Calculations on vanadium-doped SiGe (F-43m) with a dopant concentration of 3.7×10²⁰ atoms/cm³ (1.56% of the silicon replaced) (ordered alloy, periodic array of neutral dopants, at the undoped r2SCAN lattice, no spin-orbit coupling) with r²SCAN (remark: not checked against measurements) yield a centroid of the majority-spin V d resonance in the conduction band, measured from the valence band maximum of 1.29 eV, an E$_{min}$(V d, majority spin, CB) − E$_{VBM}$ of 1.01 eV, an upper edge of the majority-spin V d band in the conduction band, above the VBM of 1.64 eV, an electron filling of the spin-majority V d-derived level in the conduction band of 0.0 % and a vanadium share of the majority-spin V d band in the conduction band of 42 %.

With TASK on r2SCAN geometries, we obtain for vanadium-doped SiGe (F-43m) with a dopant concentration of 3.7×10²⁰ atoms/cm³ (1.56% of the germanium replaced) (ordered alloy, periodic array of neutral dopants, at the undoped r2SCAN lattice, no spin-orbit coupling) (remark: not checked against measurements) a centroid of the majority-spin V d resonance in the conduction band, measured from the valence band maximum of 1.36 eV, an E$_{min}$(V d, majority spin, CB) − E$_{VBM}$ of 1.07 eV, an upper edge of the majority-spin V d band in the conduction band, above the VBM of 1.60 eV, an electron filling of the spin-majority V d-derived level in the conduction band of 0.0 % and a vanadium share of the majority-spin V d band in the conduction band of 47 %.